| Formula | Symmetry | Case | Method | Remark | Result |
|---|---|---|---|---|---|
| HfO2:Gd,F (P21/c monoclinic) with 6.25% cation-site Gd and 3.12% anion-site F | - | stress-free, Hf30Gd2O62F2 SQS supercell, one configuration | r2SCAN+rVV10 | - | Bader charge of Gd (average) 2.21 e; Bader charge of Hf (average) 2.72 e; Bader charge of O (average) -1.36 e; Bader charge of F (average) -0.81 e |
| hcp-Ru STGB (20-21)[1-210] with Zn solute | - | area per solute atom of 0.72 nm² | r²SCAN | not checked against measurements; the host has moments that may be an artifact | segregation energy to the free surface, referenced to a substitutional solute in bulk Ru, without solute migration to another surface site after cleavage (negative favours segregation) -1.51 eV |
| gaseous MoMeF4⁻ | - | anion of: tetrafluoro(methyl)molybdenum | ωB97M-V//ωB97X-D3(BJ) | - | multiplicity of the electronic ground state 3 |
| scission of CCN* into C2* and N* on γ-TiAl(110) terminated by Al | - | - | RPBE//rev-vdW-DF2 | not checked against measurements | ΔE_r (each adsorbed species calculated separately) -0.69 eV |
| orthorhombic Hf0.5Zr0.5O2(100) film on an amorphous SiO2 substrate | - | O atom (bonded to 2 Zr at 2.02 to 2.23 Å and 1 Hf at 2.11 Å; 3.0 Å from the defect's centre; 1.8 Å into the orthorhombic Hf0.5Zr0.5O2 from the interface) at an O vacancy (charge 0; 0.3 Å into the orthorhombic Hf0.5Zr0.5O2 from the interface) in a stack | r2SCAN ΔSCF on HSE06 geometries | atoms' shifts narrowly missed their lab check; one small model of the interface; the alloy is an ordered stand-in | XPS binding-energy shift of O 1s from the same atom's defect-free value -0.04 eV |
| amorphous TiO2 with 4.1 OH per nm², carrying the product of O-H* + MoF6 → O-MoF5* + HF (with that O pulled off the surface in the product's settled form) | - | reaction MoOF5* + H2 → MoHF5(OH)*, 1.46 nm² periodic slab, gas held at 10 Pa | transition-state theory on ωB97M-V//r2SCAN+rVV10 | not checked against measurements; one patch of a glass that a learned potential made; the precursor's own reaction is doubtful; the reference surface relaxed to a lower form; with estimated vibrations | log10(k/s⁻¹) from the adsorbed state at 250 °C -13.7 |
| V_O near the SiO2/Si(001) interface | - | 0.0 Å into the Si from interface 1, total charge 0, reaction: Si-Si + H2O → Si-OH + H-Si | RPBE | one path at one site in one model; may include a change elsewhere in the stack; an end point may not be fully relaxed; not checked against measurements | formation energy of the initial state from the neutral site and gas-phase H2O 0.59 eV; ΔE_TS vs. neutral site + H2O(g) 2.65 eV; E_FS relative to neutral site + H2O(g) 0.57 eV |
| diamond cubic Si | Fd-3m | O on Si's site, charge 0, atom: Si with 1 O at 1.69 Å and 3 Si at 2.34 to 2.47 Å, 1.7 Å from the defect | r2SCAN ΔSCF | such values missed their lab check; one k-point can split like atoms by about 0.3 eV; the frozen core may make Si's shifts 10 to 20% too large | Si 2p XPS chemical shift relative to the defect-free host 1.07 eV; initial-state contribution to the Si 2p core-level shift relative to the perfect crystal 0.88 eV; screening contribution to the Si 2p binding-energy shift with respect to the pristine crystal 0.19 eV |
| AlMe3 adsorbed on β-Si3N4(0001) with 6.0 Cl and 6.0 NH per nm² | - | coverage 0.67 × 10¹⁴ cm⁻², molecular state | RPBE-D3//r2SCAN+rVV10 | not checked against measurements; counts from the monomer, though the vapour can be largely dimers; at best metastable, as a reacted form is lower in r2SCAN+rVV10 | binding energy to the surface (negative if bound) -0.34 eV |
| amorphous InGaZnO4 quenched at 3 K/ps | - | O atom (neighbours Ga at 1.89 Å (which has 5 O), Ga at 2.04 Å (5 O), Zn at 2.10 Å (4 O), In at 2.23 Å (6 O)), pristine, quenched model 3, 1 eV broadening, energies calibrated against the measured ZnO peak | r2SCAN with half a core hole | not checked against measurements; a learned potential made the glass | O K-edge XAS peak cross-section (1st of 3 peaks) 1.21 Mb; O K-edge XAS peak cross-section (peak 2 of 3) 1.03 Mb; O K-edge XANES peak cross-section (peak 3 of 3) 0.80 Mb |
| gaseous GaCl2(OSiMe3) | - | name: dichloro(trimethylsiloxo)gallium | ωB97M-V without VV10//ωB97X-D3(BJ) | not checked against measurements | rotationally averaged electronic polarisability in the static limit 17.5 Å^3 |
| gas-phase dissociation SeCl(SMe) → Se(SMe) + Cl | - | - | r2SCAN-D4//ωB97X-D3(BJ) | not checked against measurements | energy required to break the bond at T = 0 K 2.37 eV |
| Ir_5 cluster on the clean TiN(100) surface | - | unreacted on the surface | GGA-PBEsol | the same calculation in r2SCAN+rVV10 missed its lab check; a larger cell may hold a lower, longer shape | energy of the heaped or upright form less the flat-lying form -1.28 eV |
| amorphous ternary oxide containing indium and zinc in a mole ratio of 1 to 1 | - | O atom (bonded to 2 In and 1 Zn; 3.19 Å from the defect) at interstitial H (charge -1; as a hydroxyl; nearest metals Zn at 2.5 Å, In at 2.6 Å, In at 2.7 Å, Zn at 2.8 Å and In at 2.8 Å) | LAK on r2SCAN geometries | such values missed their lab check; a learned potential made the glass; it may ionize in a larger cell; metals trap two of the electrons, and in HSE06 such forms are almost never as stable as charge +1; includes a lasting rearrangement of the glass | electric quadrupole coupling constant C_Q of the O-17 nucleus 3.45 MHz |
| Cl-adsorbed IrAl(110) surface in the CsCl structure, 1 Cl atom per cell | - | lateral cell area of 101 Å² | LAK + Boltzmann transport | the same calculation in r2SCAN missed its lab check on pure metals; a wider cell would probably scatter more | surface diffuseness 1 − p (0 = fully specular) 0.359; excess resistivity × film thickness per surface, thick-film limit, mean over current directions 17.51 μΩ cm nm; dρ/d(1/t) per surface in the thick-film limit, J ∥ [001] 6.50 μΩ cm nm; dρ/d(1/t) per surface in the thick-film limit, J ∥ [1-10] 28.87 μΩ cm nm; diffuse-scattering cross-section of a single defect 7.4 Å²; increase in ρt over the clean surface, normalized to 1 defect per nm² 3.62 μΩ cm nm |
| dissociative electron capture by gaseous MnOBr to give MnBr + O⁻ | - | - | r2SCAN-D4//ωB97X-D3(BJ) | not checked against measurements | thermochemical threshold E_th(0 K) 2.76 eV |
| N2H4(ads) → NH2NH(ads) + H(ads) on Mo(110) at a CH2CHCH2 precoverage of 2.7 nm⁻² | - | A = 1.12 nm² | r2SCAN+rVV10//rev-vdW-DF2 | not checked against measurements | ΔE_r (each adsorbed species calculated separately) -1.61 eV |
| amorphous InGaZnO_x (In/Ga/Zn molar ratio 4/1/1) | - | hydroxyl's O at interstitial H (charge +1) | r2SCAN with a full core hole | such values missed their lab check; a learned potential made the glass; some sites aren't minima in HSE06; some sites include a lasting rearrangement of the glass | shift of the onset of the O K-edge absorption (relative to the same atom without the defect, mean over the 3 sites where it's bonded to 2 In) 1.96 eV; mean change in the oxygen K-edge X-ray absorption onset energy of the same atom on introducing the defect (5 sites coordinated to 2 In and 1 Zn) 1.74 eV; shift of the onset of the O K-edge absorption (relative to the same atom without the defect, mean over the 5 sites where it's bonded to 3 In) 2.12 eV; shift in the centre of gravity of the O K-edge absorption with respect to the same atom in the absence of the defect, mean across 16 sites 1.03 eV; defect-induced shift of the O K-edge XAS centroid for the same atom (lowest of 16 sites) 0.72 eV; O K-edge XAS center-of-mass shift relative to the same atom with no defect (top of the range over 16 sites) 1.31 eV |
| a-SiO2 (4.1 OH/nm²) | - | reaction [C4H9O3P]H* + Ru(EtCp)(dmpd) → [C4H9O3P]Ru(EtCp)* + Hdmpd (Ru(EtCp)(dmpd) = (2,4-dimethylpentadienyl)(ethylcyclopentadienyl)ruthenium) at a full inhibitor layer of butylphosphonic acid (bound by BuPO3H2 + OH* → PC4H10O3* + H2O; 3.4 per nm²), 1.45 nm² periodic slab, gas held at 10 Pa | transition-state theory on r2SCAN+rVV10 | not checked against measurements; one patch of a glass that a learned potential made; the separated products may be too high; the slab has a lower form; with estimated vibrations | Arrhenius desorption energy E_des of the gaseous product, T = 250 °C 1.61 eV; log10 of the attempt frequency for desorption of the volatile product in s⁻¹ at 250 °C 14.1; log10 of the rate coefficient for desorption of the gaseous product in s⁻¹ at 250 °C -1.4 |
| AuCu3 | No. 221 | coherent twin boundary on (111) | RPBE on r2SCAN geometries | not checked against measurements | fault energy per unit area 25.9 mJ/m² |
| gas-phase reaction Al(CH3CH(CH3)O)(CH3)2 + SiH(OSiH3)3 → AlH(CH3CH(CH3)O)(CH3) + Si(CH3)(OSiH3)3 | - | second reactant: a molecular model of a hydride; surface modeled: silica | transition-state theory with Eckart tunneling on PBE0-D3(BJ)//ωB97X-D3(BJ) | not checked against measurements | base-10 logarithm of the limiting high-pressure rate constant k_∞ in cm³ molecule⁻¹ s⁻¹ at 100 °C -28.6; base-10 logarithm of the limiting high-pressure rate constant k_∞ in cm³ molecule⁻¹ s⁻¹ at 200 °C -26.3; base-10 logarithm of the limiting high-pressure rate constant k_∞ in cm³ molecule⁻¹ s⁻¹ at 300 °C -24.7; base-10 logarithm of the limiting high-pressure rate constant k_∞ in cm³ molecule⁻¹ s⁻¹ at 400 °C -23.5 |
| gas-phase dissociation TeHMe → TeH + CH3 | - | - | PBE0-D3(BJ)//ωB97X-D3(BJ) | not checked against measurements | energy required to break the bond at T = 0 K 2.20 eV |
| Ta2N | No. 164 | randomly placed C atoms on N sites, 3.0 defects per 100 lattice sites, i.e. 9% of the N sublattice | LDA on PBEsol geometries | - | density of states at the Fermi level 0.38 states/(eV atom) |
| Hf5Pd9P7 | Amm2 | r2SCAN structure, axes a < c < b | HSE06 + Boltzmann transport with a constant mean free path | the same calculation in r2SCAN missed its lab check; so anisotropic that a polycrystal's value can lie far from the mean | initial slope dρ_H/dB of the ordinary Hall resistivity for B ∥ a at 295 K (negative if electron-like) -6.43 ×10⁻¹⁰ m³/C; weak-field ordinary Hall coefficient at 295 K with the magnetic field along the b axis 6.54 ×10⁻¹⁰ m³/C; low-field ordinary Hall coefficient R_H at 295 K for B ∥ c 1.50 ×10⁻¹⁰ m³/C; directionally averaged low-field Hall coefficient R_0 at T = 295 K 0.535 ×10⁻¹⁰ m³/C |
| gas-phase reaction Al(CH3CH(CH2)CH3)2(N(CH3)2) → Al(CH3CH(CH2)CH3)(CH3CHCH2)(N(CH3)2) + CH3 | - | - | r2SCAN-D4//PBE0-D3(BJ) | not checked against measurements | enthalpy of reaction at 298 K 294.6 kJ/mol |
| amorphous InGaZnO_x (In/Ga/Zn molar ratio 1/1/4) | - | O atom (bonded to 2 In and 2 Zn at 2.08 to 2.18 Å), defect-free, melt-quenched sample 2 | r²SCAN | such values missed their lab check; a learned potential made the glass; the sign means little, as η is near 1 | electric quadrupole coupling constant C_Q of the O-17 nucleus 2.11 MHz; η (EFG) 0.98 |
| amorphous InGaZnO_x (In/Ga/Zn molar ratio 1/1/2) | - | Ga atom (bonded to 4 O; 3.75 Å from the defect) at an O vacancy holding one H (charge -1; as H on metal; the missing O was bonded to 2 Ga and 1 Zn; nearest metals In at 1.8 Å, Zn at 2.1 Å, Ga at 2.7 Å, In at 3.0 Å and Ga at 3.1 Å) | LAK on r2SCAN geometries | such values missed their lab check; a learned potential made the glass; it may ionize in a larger cell; metals trap two of the electrons, and in HSE06 such forms are almost never as stable as charge +1; the sign means little, as η is near 1 | gallium-71 quadrupolar coupling C_Q 16.6 MHz |
| an isolated pair of neutral Ni atoms | - | lowest electronic state found, spin-unrestricted | scalar-relativistic r2SCAN | - | S² expectation value at an internuclear distance of 2 Å 2.04 |
| gas-phase reaction Si(tBu)4 → SiH(tBu)3 + Me2C=CH2 | - | - | transition-state theory on r2SCAN-D4//PBE0-D3(BJ) | not checked against measurements | base-10 logarithm of the high-pressure limiting rate constant (in s⁻¹) at 200 °C -24.8; base-10 logarithm of the high-pressure limiting rate constant (in s⁻¹) at 300 °C -17.9; base-10 logarithm of the high-pressure limiting rate constant (in s⁻¹) at 400 °C -13.0 |
| Ni4Ti3 | No. 148 | structure optimized with r2SCAN | LAK | - | Fermi velocity averaged over the Fermi surface 2.13 ×10⁵ m/s |
| MoS2 monolayer | - | one impact of a neutral 25 eV Ar atom, incidence: normal, aim offset: 0.1 Å from center of widest top-layer gap, impact parameters: 1.73 Å (S, top) and 1.87 Å (S, top), slab: 0 K, depth origin: highest host atom (negative = above) | r2SCAN molecular dynamics | one trajectory, not a mean | rise in potential energy 80.6 fs into the simulation 20.23 eV; rise in potential energy 164.8 fs into the simulation 19.98 eV; rise in potential energy 261.8 fs into the simulation 16.54 eV; rise in potential energy 307.9 fs into the simulation 9.61 eV; rise in potential energy 334.2 fs into the simulation 8.92 eV; rise in potential energy 374.7 fs into the simulation 7.75 eV |
| gas-phase ligand exchange between IrF6 and SiCl4 to form IrClF5 and SiCl3F | - | - | CCSD(T)//ωB97X-D3(BJ) | not checked against measurements; strong spin-orbit coupling is left out | ΔH_rxn at 298 K -95.2 kJ/mol |